First-principles data

Q: What does PBEsol on HSE06 geometries give for Al on Mg's site next to a vacancy of Mg in MgO (space group Fm-3m) (charge 0, spin 1/2, about Cs symmetry, nucleus: Mg with 6 O at 2.03 to 2.15 Å, 2.15 Å from the atom with the most spin, mean of 2 alike) (remark: HSE06, which gave the structure, may spread the hole too far; its structure isn't quite that of the measured centre)?
A: The e²qQ/h for ²⁵Mg is 1.59 MHz and the N↑ − N↓ in the atom's Voronoi cell is -0.004 electrons.

Q: What does rev-vdW-DF2//r²SCAN+rVV10 give for the ligand transfer F* + Al(CH3)3 → CH3* + AlF(CH3)2, which hands CH3 to a top Hf atom (originally bonded to 5 F and 3 O) on fluorinated m-HfO2(-111), F areal density 18.3 × 10¹⁴ cm⁻² (1.31 nm² cell) (remark: not checked against measurements; the starting site has a lower form; the surface is metastable, as it has a lower form)?
A: The energy of the most stable bound state found, relative to the separated reactants is -1.35 eV and the E(separated products) − E(most strongly bound state found) is 1.57 eV.

Q: What does HSE06 hybrid DFT give for Hf on Al's site next to Ti on Al's site in wurtzite AlN (space group P63mc) (charge -1, spin 3/2, about C1 symmetry, nucleus: N with 4 Al at 1.87 to 1.92 Å, 3.53 Å from the atom with the most spin) (remark: the ground state is unsure)?
A: The net p-electron spin within the atom's projector augmented-wave sphere is 0.014 electrons.

Q: What does r2SCAN meta-GGA give for an O atom (bonded to 1 Ga and 2 Zn; 2.98 Å from the defect) at an O vacancy (charge 0; the missing O was bonded to 1 Ga and 2 Zn; nearest metals Zn at 1.6 Å, Zn at 1.6 Å, Ga at 1.6 Å, Zn at 3.2 Å and Zn at 3.4 Å) in amorphous GaZnO_x (Ga/Zn = 1/5) (remark: such values missed their lab check; a learned potential made the glass)?
A: The ¹⁷O quadrupole coupling C_Q (eQV_zz/h) is 4.86 MHz and the EFG tensor asymmetry is 0.82.

Task: estimate the PBE0-D4//rev-vdW-DF2 result for the solid phase of Bi(O2CCF3)3 (molecules joined by long bonds, space group P21/c, 4 formula units per primitive cell) (remark: the same calculation in rev-vdW-DF2 missed its lab check on differences between like compounds; melting and decomposition are ignored; this method overstates metal-organics' vapor pressures, on average over tenfold; a very soft mode may overstate the entropy and pressure).
Answer: log10 VP (Pa, 25 °C) -8.9, log10 VP (Pa, 175 °C) 0.1, log10 VP (Pa, 225 °C) 1.9, log10 VP (Pa, 275 °C) 3.3 and sublimation temperature at 1 Torr vapor pressure 506 K

Q: What does harmonic transition-state theory on rev-vdW-DF2 give for the reaction Ru(CH2CHCHCH2)(PhEt)* → Ru(CH2CHCHCH2)* + PhEt* on Ru(10-15) precovered with 5.9 O per nm² (1.69 nm² cell, PhEt: ethylbenzene) (remark: this method missed its lab check on clean surfaces' barriers; the layer rearranges into a higher form than its reference, and a lower one may exist; the search may have missed a lower arrangement of the layer; a lower path, on which other bonds change too, may exist; only an estimate, as no saddle converged; may be too fast, as any rise to the separated fragments isn't counted)?
A: The 200 °C forward rate constant, log10(k/s⁻¹) is 7.2, the 300 °C forward rate constant, log10(k/s⁻¹) is 8.1, the 400 °C forward rate constant, log10(k/s⁻¹) is 8.8 and the log₁₀ of the reaction probability per gas-surface collision at 300 °C, without blocking by the layer is 0.0.

Q: What does r²SCAN+rVV10 give for the band of the bend of OH bonded to Si (mixed with the Si-O stretch of OH bonded to Si; motion of the slab's own bonds; 5 modes per cell) at the reacting site after the step O-SiMe3* + Si2Cl6 → O-Si(SiCl3)Cl2* + SiMe3Cl (earlier: SiMe3(NMe2) binds at O-H and loses NMe2 as HNMe2; SiCl3 = trichlorosilyl) on α-cristobalite SiO2(101) surface with 4.9 single silanol groups per nm² (1.6 nm² cell) (remark: the product may have lower forms)?
A: The fraction of the band's vibrational character from the assigned motion is 62 %.

Q: What does harmonic transition-state theory on rev-vdW-DF2 give for the reaction AlH3(N(CH3)3)* → AlH2(N(CH3)3)* + H* on Al-terminated D023-ZrAl3(110) (remark: this method missed its lab check on barriers; only an estimate, as no saddle converged)?
A: The 200 °C forward rate constant, log10(k/s⁻¹) is 12.0, the 300 °C forward rate constant, log10(k/s⁻¹) is 12.1, the 400 °C forward rate constant, log10(k/s⁻¹) is 12.2, the base-10 logarithm of the per-site reverse rate constant in s⁻¹ at 300 °C and unit coverages is 11.1 and the log10 of the fraction of gas-phase collisions with the surface that lead to reaction at 300 °C is 0.0.

Q: What does HSE06+D3(BJ) give for interstitial H near the interface of amorphous Al2O3 on monolayer MoS2 (0.4 Å into the amorphous Al2O3 from interface 1, bonded to 1 O at charge +1, bonded to 1 S at charge -1) (remark: one site in one model; one charge is only metastable; this method missed its lab check)?
A: The thermodynamic charge transition level ε(+1/-1) relative to the valence band maximum of monolayer MoS2 is 2.72 eV, the (+1/-1) transition level below the conduction band minimum of monolayer MoS2 is -0.60 eV, the thermodynamic transition level ε(+1/-1) relative to the valence band maximum of amorphous Al2O3 is 3.28 eV and the thermodynamic transition level (+1/-1), energy below the conduction band minimum of amorphous Al2O3 is 2.16 eV.

Task: estimate the r2SCAN meta-GGA result for F on O's site next to Mg on Sc's site in cubic Sc2O3 (space group Ia-3) (in its lowest form at each charge) (remark: not checked against measurements).
Answer: minimum principal component of the elastic dipole tensor for q = 0 (positive = expansive) -2.3 eV, intermediate principal elastic dipole component, charge 0 (sign convention: positive = expansive) -1.1 eV and maximum eigenvalue of the elastic dipole tensor Pij for q = 0 (positive = expansive) -0.7 eV

Task: estimate the HSE06 hybrid DFT result for the Ga_As substitutional defect near the Al2O3/In0.5Ga0.5As(001) interface (cation-terminated In0.5Ga0.5As face) (2.6 Å into the In0.5Ga0.5As from interface 1, the upper cation-terminated (001) face of In0.5Ga0.5As against Al2O3, at a site bonded to 2 Ga + 2 In) (remark: one site in one model; includes a wider rearrangement of the stack; not converged with the cell's size; its depth differs with its charge; this method missed its lab check; includes rebonding).
Answer: ΔQ (+2/0) 30.7 amu^½ Å

Q: What does PBEsol ΔSCF on r²SCAN+rVV10 geometries give for an N atom (bonded to N, and to Ta of the surface) of intact adsorbed N2 on clean cubic TaN(100) in a distorted geometry (coverage 0.65 per nm²) (remark: its lab check passed, but had no case like this; the thin slab distorts; the surface is metastable, as it has a lower form; the slab is probably too thin, so it may be 0.4 eV off)?
A: The N 1s binding energy (referenced to the Fermi level, calibrated to one measured line) is 398.12 eV and the N 1s core-level shift with respect to the substrate line is -0.51 eV.

Task: estimate the rev-vdW-DF2//r²SCAN+rVV10 result for the etch step (*N)2(*NH)Si(NH2) + HF(g) + NH3(g) → (*N)(*NH)SiF(NH2) + *NH + NH3(g) (HF breaking the Si-N back bond (to *N), with NH3 as the proton's relay) on amorphous Si3N4 with 4.3 NH2 and 4.3 NH per nm² (at the Si that starts bonded to N at 1.71, N at 1.71, N at 1.81 and N at 1.85 Å, whose 1.81 Å bond breaks, 1.16 nm² cell) (remark: not checked against measurements; one patch of a glass that a learned potential made; one site of one small amorphous model; the surface is metastable, as it has a lower form).
Answer: ΔEr for the most favorable site identified (isolated reactants → isolated products) -1.97 eV

Task: estimate the DD-r²SCAN result for Si on C's site next to interstitial O in 4H-SiC (space group P63mc) (on the hexagonal site of C, net spin 0 μB at charge +2 and 1 μB at charge +1, in a metastable form at charge +1) (remark: one charge is never the lowest (negative U)).
Answer: (+1/+2) charge transition level above the VBM 1.76 eV and (+1/+2) charge transition level below the CBM 1.75 eV

Task: estimate the HSE06 hybrid DFT result for the oxygen-vacancy complex with 2 hydrogen atoms near the interface of Al2O3-capped 4H-SiC(0001) (0.8 Å into the amorphous Al2O3 from interface 1, the Si face, (0001), of 4H-SiC against Al2O3) (remark: one site in one model; the passivant doesn't stay bonded at the defect; this method missed its lab check).
Answer: A_iso(29Si) of the atom with the highest spin population, q = +3 -325.2 MHz

Task: estimate the r2SCAN meta-GGA result for Se_N in c-boron nitride.
Answer: Bader charge on Se for defect charge state q = +1 -1.26 e

Q: What does r²SCAN+rVV10 give for the band of the W-O stretch of O bonded to Mo and W (mixed with the Mo-O stretch of O bonded to Mo and W; one mode per cell) at the reacting site after the step MoO2Cl2 → MoOCl2* + O* on bare tungsten (110) substrate (1.1 nm² cell) (remark: the product may have lower forms)?
A: The d_avg of the bonds involved in the stretching mode is 1.940 Å, the Cartesian force constant of the bonded pair projected onto the bond axis is 10.6 eV/Å² and the fraction of the band's vibrational character from the assigned motion is 57 %.

Task: estimate the r2SCAN meta-GGA result for platinum diffusion along the Σ5 (210)[001] symmetric tilt grain boundary in fcc iridium (remark: this method missed its lab check).
Answer: migration barrier of the Pt_Ir–V_Ir complex in the [001] direction 1.79 eV, migration barrier of the Pt_Ir–V_Ir complex in the [1-20] direction 1.93 eV, energy barrier for Pt interstitial or interstitialcy migration along [001] 1.56 eV and energy barrier for Pt interstitial or interstitialcy migration along [1-20] 2.09 eV

Task: estimate the r²SCAN + transition-state theory result for H_i in a-In-Sn-O (In:Sn = 5:1) (mean over samples) (remark: a learned potential made the glass; the activation energy is too high, to judge by measurements on In-Ga-Zn oxides).
Answer: base-10 logarithm of the defect diffusivity in cm²/s at 100 °C, Fermi energy at the conduction band edge, with trapping at charge -1 -19.3, base-10 logarithm of the defect diffusivity in cm²/s at 200 °C, Fermi energy at the conduction band edge, with trapping at charge -1 -15.6, base-10 logarithm of the defect diffusivity in cm²/s at 300 °C, Fermi energy at the conduction band edge, with trapping at charge -1 -13.1 and base-10 logarithm of the defect diffusivity in cm²/s at 400 °C, Fermi energy at the conduction band edge, with trapping at charge -1 -11.4

Q: What does r²SCAN on r²SCAN+rVV10 geometries give for an isolated (11-20)-oriented La2O3 film with 8 cation layers, taken from the hexagonal P-3m1 structure (indexed on a 3.9 × 3.9 × 6.1 Å cell, with 4 H2O taken up on each face per 41 Å² cell) (remark: not checked against measurements)?
A: The relative energy with respect to bulk hexagonal P-3m1 and gas-phase H2O at 0 K is -260.5 meV per cation.

Q: What does r²SCAN+rVV10 give for BaTiO3 in the perovskite structure with 2 Sr and 2 Hf substituting for Ba and Ti, respectively, per 8 f.u. (one quasi-random cell, stress-free) (remark: not checked against measurements)?
A: The energy of formation from the perovskites, 0.75 BaTiO3 + 0.25 SrHfO3 is 1.3 meV per formula unit.

Task: estimate the transition-state theory on PBEsol result for a single Mn adatom at an A step (with a square microfacet) of Pd(111) (remark: the same calculation in r2SCAN+rVV10 missed its lab check on barriers).
Answer: per-path rate constant for adatom hopping on the terrace at 25 °C 4.6e+10 s⁻¹ and per-path rate constant for adatom hopping on the terrace at 100 °C 1e+11 s⁻¹

Q: What does optB88-vdW//rev-vdW-DF2 give for AlH3(N(CH3)3) adsorbed on Al-terminated θ-CuAl2(001) precovered with 0.5 iPr-amd per nm² (1.83 nm² cell, iPr-amd: N,N'-diisopropylacetamidinate) (remark: the same calculation in rev-vdW-DF2 missed its lab check on clean surfaces; the clean surface's cell may differ in width)?
A: The adsorption energy difference from the bare surface (positive if weaker) is 0.07 eV.

Q: What does r²SCAN+rVV10 give for a C atom (in C9H21O3Ti; bonded to H, O and 2 C; one of 3 alike) of the adsorbed product of the step O-H* + Ti(OiPr)4 → O-Ti(OiPr)3* + iPrOH on α-Al2O3(0001) chlorinated to 5.1 terminal Cl and 5.1 bridging OH per nm² (coverage 0.73 per nm²) (remark: the product may have lower forms)?
A: The r(C-H) is 1.09 Å, the r(C-O) is 1.47 Å, the d_C-C is 1.51 Å and the height h above the top non-H atom of the adsorbate-free slab is 0.8 Å.

Q: What does LAK on r²SCAN geometries give for CdTe (F-43m) at a substitutional P doping level of 4.5×10²⁰ cm⁻³ (Te-site dopant fraction x = 3.12%) (periodic array of neutral dopants, at the undoped r2SCAN+rVV10 lattice, no spin-orbit coupling) (remark: not checked against measurements)?
A: The EV − EF is 0.119 eV and the E_CBM − EF is 1.499 eV.

Task: estimate the harmonic transition-state theory on RPBE//rev-vdW-DF2 result for the transfer of one hydrogen atom from HCN* to the surface, leaving CN*, on Al/Ir-terminated IrAl(110) at an initial coverage of 15.6 Al* per nm² (1.02 nm² cell).
Answer: 200 °C forward rate constant, log10(k/s⁻¹) -3.9, 300 °C forward rate constant, log10(k/s⁻¹) -0.9, 400 °C forward rate constant, log10(k/s⁻¹) 1.2 and log10 of the fraction of gas-phase collisions with the surface that lead to reaction at 300 °C -12.1

Task: estimate the DD-r²SCAN result for N_i in zinc-blende gallium monoarsenide (space group F-43m) (in its lowest form at each charge).
Answer: relaxation volume ΔV_rel of the 0 charge state 11.2 Å³, minimum dE_f/dε over defect orientations for biaxial tensile strain in the (001) plane, charge state 0 -123 meV/%, (dE_f/dε_∥)_max over orientations, (001) biaxial strain, tension positive, q = 0 68 meV/%, strain derivative of the defect formation energy for uniaxial stress along [110] (tensile strain positive), charge state 0, minimum over defect orientations -61 meV/% and strain derivative of the defect formation energy for uniaxial stress along [110] (tensile strain positive), charge state 0, maximum over defect orientations 83 meV/%

Q: What does HSE06 on r²SCAN geometries give for an O atom (bonded to 2 In and 1 Ga; 2.94 Å from the defect) at an O vacancy (charge 0; the missing O was bonded to 1 In and 2 Ga; nearest metals In at 1.6 Å, Ga at 1.7 Å, Ga at 2.4 Å, Ga at 3.2 Å and Ga at 3.7 Å) in amorphous InGaO_x (In/Ga = 1/2) (remark: such values missed their lab check; a learned potential made the glass)?
A: The ¹⁷O quadrupole coupling C_Q (eQV_zz/h) is 5.95 MHz.

Q: What does r2SCAN meta-GGA give for an O atom (bonded to 1 In and 2 Zn; 2.04 Å from the defect) at an O vacancy (charge +2; the missing O was bonded to 1 In and 3 Zn; nearest metals Zn at 2.0 Å, Zn at 2.5 Å, In at 2.5 Å, Zn at 2.9 Å and Zn at 3.2 Å) in a-InGaZnO4 (low density, 4.75 g/cc) (remark: such values missed their lab check; a learned potential made the glass)?
A: The ¹⁷O quadrupole coupling C_Q (eQV_zz/h) is 4.91 MHz and the EFG tensor asymmetry is 0.70.

Task: estimate the ωB97M-V//ωB97X-D3(BJ) result for an intermediate of the gas-phase silylation Pt(CH3)2(cod) + SiHCl3 → Pt(SiCl3)(CH3)(cod) + CH4 (singlet, whose only reacting bonds are the old Pt-C and the new Pt-Si; cod: 1,5-cyclooctadiene) (remark: not checked against measurements).
Answer: enthalpy minus the summed enthalpies of the isolated reactants, all at 298 K -25.7 kJ mol⁻¹

Q: What does PBEsol at r²SCAN's lattice give for the Mg_Hf–N_O center in ordered Hf0.5Zr0.5O2 (space group Pc) (polar orthorhombic phase, Hf and Zr in alternate (001) planes, charge +3, at a 3-fold site of O, C1 symmetry)?
A: The mean N–O distance (defect N to 2 O neighbours) is 1.270 Å.

Q: What does HSE06 hybrid DFT give for Ce_Sr in cubic strontium titanium oxide (space group Pm-3m)?
A: The nearest-neighbor Ce-O distance (charge state +2) is 2.26 Å, the off-centre displacement of the Ce atom at charge +2 is 0.30 Å, the nearest-neighbor Ce-O distance (charge state +1) is 2.57 Å and the off-centre displacement of the Ce atom at charge +1 is 0.01 Å.